Calculated properties

We ran PBEsol on ZrSi<sub>5</sub>N<sub>8</sub> (F-43m) and found that its CBM effective mass is 0.51 m0.
We ran r²SCAN on Sr<sub>2</sub>SeS (P4/mmm) and found that its cell volume per atom is 29 A^3/atom.
We ran PET-MAD-S 1.6 (machine-learned potential) on F6 Ra1 Sn1 (No. 148) and found that its cell volume per atom is 15 A^3/atom.
We ran LDA on Ti<sub>6</sub>O (P-31m) and found that its lowest optical phonon frequency at Γ (imaginary shown as negative) is 136.4 cm-1.
We ran HSE06 on half-Heusler HfIrSb (F-43m) and found that its computed smallest direct gap is 1.722 eV.
When NaIBr2 (R-3m) is calculated with SevenNet-l3i5 (machine-learned potential), the Voigt–Reuss–Hill shear modulus is 2.53 GPa, the Young's modulus (Voigt–Reuss–Hill average) is 7.11 GPa, the c<sub>11</sub> is 13.13 GPa, the c<sub>12</sub> is 7.35 GPa, the c<sub>13</sub> is 11.70 GPa and the c<sub>33</sub> is 44.79 GPa.
When Y<sub>3</sub>ZnNiCuAl<sub>3</sub> (P-6) is calculated with HSE06, the electronic density of states near the Fermi level (within about 0.2 eV) is 0.528 states/eV per atom.
When Cu2GaAlS4 (I-42m) is calculated with PBEsol (remark: doubtful: two programs disagree under PBEsol), the κ<sub>ph</sub>(300 K) perpendicular to the c axis is 10.61 W/(m K).
When LaTaN<sub>2</sub>O (Pmc2<sub>1</sub>) is calculated with r²SCAN, the lowest optical phonon frequency at Γ (imaginary shown as negative) is 67.72 cm-1, the average lattice thermal conductivity at 300 K is 5.302 W/(m K) and the direction-averaged lattice contribution to the thermal conductivity at 300 K with every element isotopically pure is 5.304 W/(m K).
When Ni1 Pt1 Ru1 Si3 (No. 160) is calculated with PET-OMat-S (machine-learned potential), the cell volume per atom is 15 A^3/atom.
We ran PBEsol on SrLaAg<sub>2</sub>P<sub>2</sub> (P-3m1) and found that its incompressibility is 76 GPa.
We ran r²SCAN on CsVCl<sub>6</sub> (R-3) (remark: doubtful) and found that its average ε<sub>∞</sub> is 4.417 and its directionally averaged long-wavelength refractive index is 2.102.